MoZn5 (space group Cmmm) by DFT-r2SCAN -> cell volume per atom 14.0 Å³/atom
InSbTe2 (space group R3m) by DFT-HSE06 -> calculated energy gap 0.00 eV
BaAg2Rb2Cl6 (space group C2/m) by DFT-HSE06 -> calculated energy gap 4.40 eV
Pt3IrS8 (space group R-3m) by r2SCAN+rVV10 -> modulus of rigidity (G) 23.3 GPa, E 61.4 GPa, Poisson ratio (ν) 0.32, mass per unit volume 7.44 g/cm³, modulus of hydrostatic compression 43.9 GPa, universal anisotropy factor AU 7.0